Simulation summary

Calculations on the reaction Si2Cl6 → Si2Cl5* + Cl* on clean W(110) (1.13 nm² cell, gas at 10 Pa) with transition-state theory on r2SCAN+rVV10 (remark: this method missed its lab check on sticking probabilities; a lower, reacted state exists; with estimated vibrations) yield a log10 of the forward prefactor in s⁻¹ at 250 °C, with the adsorbed state as the initial state of 12.3 and a log10 of the first-order rate constant for reaction of the adsorbed species, in s⁻¹, at 250 °C of 10.8.
Calculations on one CO2 molecule in OSG (SiCOH) with a Si-CH₂-Si to Si-O-Si ratio of 1:3 (Si₃₂C₁₆O₄₈H₃₂ cell) (at one cell's bottleneck, in a ring of 8 Si, 2 C and 6 O atoms, centred 2.06 Å from the nearest atom of the undisturbed glass, closest contact C to H 2.25 Å, at the transition state) with r2SCAN+rVV10 (remark: the glass is a bond-switching model) yield a 7th largest harmonic wavenumber of the guest species with the host immobilized of 150 cm-1 and a 8th largest harmonic wavenumber of the guest species with the host immobilized of 110 cm-1.
With HSE06 ΔSCF on r2SCAN geometries, we obtain for an In atom (with a share of the trapped electrons; neighbours O at 2.11 and 2.21 Å; nearest metal Zn at 2.66 Å; 2.28 Å from the defect) at an O vacancy holding one H (charge -1; as H on metal; the missing O was bonded to 2 In and 1 Zn; nearest metals Zn at 1.8 Å, In at 2.3 Å, In at 2.3 Å, Ga at 3.2 Å and Ga at 3.7 Å) in low-density a-InGaZnO₄ (ρ = 4.75 g/cm³) (remark: not checked against measurements; a learned potential made the glass; metals trap two of the electrons, and in HSE06 such forms are almost never as stable as charge +1; without the cell's charged background, about 0.2 eV higher per unit of positive charge) an In 3d binding energy relative to the average for indium in the defect-free film of -0.10 eV.
With HSE06 on r2SCAN geometries, we obtain for Ge-substituted GaAs (F-43m, 3.7% Ge occupancy on the Ga site, 8.1×10²⁰ cm⁻³) (periodic array of neutral dopants, at the undoped r2SCAN lattice, no spin-orbit coupling) (remark: not checked against measurements) a calculated undoped band-gap energy Eg0 of 1.318 eV.
With rev-vdW-DF2, we obtain for *CH₂CH + *O → *CH₂C + *OH on Mo(110) (remark: this method missed its lab check) an activation energy relative to the separately adsorbed reactants of 1.49 eV.
Calculations on As on the Si site at the coincidence interface between B20 CoSi(001) and O-terminated α-quartz SiO₂(0001) (one solute atom per 1.54 nm², matched at 8:7 surface cells, rotated by 0°, SiO2 strained by 2.9% and 1.8%) with r²SCAN (remark: this method missed its lab check; an idealized interface, with no sites tried inside the SiO2; the partner has distorted; the host has moments that may be an artifact; the interface was relaxed in a higher electronic state; the conductor would break within itself first; the fracture surfaces are metastable; the bare oxygen-rich face may have a lower form) yield an effect of solute on work of separation, per solute atom, Rice-Wang (positive = cohesion-enhancing, negative = embrittling), CoSi-side fracture surface carrying the solute of -1.13 eV and a change in work of separation per unit area, solute on the CoSi fracture surface of -0.12 J/m².
Calculations on Cu on Zn's site next to a vacancy of O in wurtzite ZnO [P63mc] (charge +2, spin 1/2, about Cs symmetry, nucleus: O with 1 Cu at 1.85 Å and 3 Zn at 1.97 to 2.02 Å, 1.85 Å from the atom with the most spin, mean of 2 alike) with PBEsol on HSE06 geometries yield a ¹⁷O isotropic hyperfine coupling constant of -8.05 MHz, a ¹⁷O anisotropic HFCC A_aniso (A∥ = A_iso + 2A_aniso) of -16.2 MHz, a ¹⁷O quadrupolar coupling constant CQ of -1.58 MHz and a Voronoi spin population of the atom of 0.098 electrons.
With r2SCAN+rVV10, we obtain for the reaction Ru(dmbd)(CO)3 → Ru(dmbd)(CO)2* + CO* (dissociative adsorption; dmbd = 2,3-dimethylbutadiene) on Pt(111), with a quarter layer of O in fcc hollows (2×2) (1.07 nm² cell) a zero-point energy correction to the activation energy from the adsorbed state of -0.02 eV, a zero-point vibrational contribution to the energy of the activated complex, relative to the separated reactants of -0.04 eV, a zero-point vibrational contribution to ΔE_ads in the pre-reaction state of -0.01 eV and a ΔE_ZPE of the product state, referenced to the separated reactants of -0.01 eV.
With LAK + Boltzmann transport with a constant mean free path, we obtain for Sn₃Pt₂ [P6₃/mmc, #194] (r2SCAN structure) (remark: not checked against measurements) a transverse orbital magnetoresistance Δρ/ρ at Bλ = 100 T nm (averaged over three axes) of 1.4 %, a transverse orbital magnetoresistance Δρ/ρ at Bλ = 1000 T nm (averaged over three axes) of 40 %, an orbital contribution to the longitudinal magnetoresistance at Bλ = 100 T nm, averaged over x, y and z of 0.53 % and an orbital contribution to the longitudinal magnetoresistance at Bλ = 1000 T nm, averaged over x, y and z of 8.3 %.
With HSE06 on r2SCAN geometries, we obtain for a Zn atom (neighbours O at 1.86, 1.87 and 2.02 Å; nearest metal Zn at 2.79 Å; 1.94 Å from the defect) at an O vacancy (charge +1; the missing O was bonded to 1 Ga and 2 Zn; nearest metals Ga at 1.6 Å, Zn at 1.9 Å, Zn at 1.9 Å, Zn at 3.4 Å and Zn at 3.5 Å) in amorphous GaZnO_x (Ga/Zn = 1/1) (remark: not checked against measurements; a learned potential made the glass; the isotropic part lacks core polarization; this form is never the stable one in HSE06) an isotropic ⁶⁷Zn hyperfine coupling constant of 43.5 MHz, a ⁶⁷Zn HFC tensor principal value of least magnitude of 36.4 MHz, a ⁶⁷Zn hyperfine principal value (intermediate in magnitude) of 40.4 MHz and a ⁶⁷Zn hyperfine tensor eigenvalue of greatest magnitude of 53.8 MHz.
With HSE, we obtain for a silicon vacancy (V_Si) in zircon-type ZrSiO₄ (charge -3, spin 1/2, about Cs symmetry, nucleus: Zr with 8 O at 1.91 to 2.37 Å, 4.52 Å from the atom with the most spin) (remark: this charge is never the stable one; the isotropic part is numerically unsure by about 3 MHz; the isotropic part lacks core polarization) an isotropic ⁹¹Zr HFCC of -3.18 MHz.
With r2SCAN-D4/SMD//B3LYP-D4, we obtain for the breaking of the Si–C bond in SiF₃-CH₂SiH₃ (model cluster for SiC or SiCO) by aqueous HF (3 further explicit waters, etchant at 1 mol/L, associative path) (remark: this method missed its lab check; the change with temperature is unreliable) a log10 of the Eyring rate constant per bond (s⁻¹) at 80 °C and 1 M etchant of -7.2.
Calculations on a Hf atom (bonded to 4 N, and to 2 Ru of the surface) of intact adsorbed Hf(NEtMe)4 on clean Ru(0001) (coverage 0.63 per nm²) with RPBE ΔSCF on r2SCAN+rVV10 geometries (remark: not checked against measurements; less sure for a transition metal in a compound) yield a core-level Hf 4f7/2 binding-energy shift (relative to Hf bonded to 4 N in gaseous Hf(NEtMe)4, after adding the adsorbate-free surface's work function) of 0.03 eV.
With r2SCAN on r2SCAN+rVV10 geometries, we obtain for a Hf atom (in C8H14HfNO; bonded to O, N and 5 C, and to O of the surface) of the adsorbed product of the step O-Hf(C5H5)(NMe2)2* + MeOH → O-Hf(C5H5)(NMe2)(OMe)* + HNMe2 (earlier: HfCp(NMe2)3 binds at O-H and loses NMe2 as HNMe2) on (101) face of alpha-cristobalite SiO₂ carrying 4.9 hydroxyls per square nanometre as single silanols (coverage 0.61 per nm²) (remark: the product may have lower forms) an initial-state Bader charge of Hf (no core hole) of 2.40 e, a net Bader charge of the core-ionized hafnium atom, core-hole charge included of 2.43 e and an increase in the adsorbate's Bader electron population with the core hole (an overestimate of the charge transfer) of 0.19.
Calculations on Ga in place of one Ta atom 2.2 Å below the Ta(110) surface with BEEF-vdW on rescaled rev-vdW-DF2 geometries (remark: the same calculation in rev-vdW-DF2 missed its lab check on pure metals) yield a reaction energy of Ga-for-Ta substitution by GaH₃ gas, with 3/2 H₂(g) and solid Ta as by-products of -1.20 eV and a segregation energy ΔE_seg referenced to a like site 4.6 Å beneath the surface (negative values favour this site) of 0.33 eV.
Calculations on Hf(NEtMe)4 adsorbed on bare β-Mo2N(001) (coverage 0.69 per nm², intact) with rev-vdW-DF2 (remark: the same calculation in r2SCAN+rVV10 missed its lab check; the surface is metastable, as it has a lower form) yield an E_ads (negative for stable adsorption) of -3.33 eV.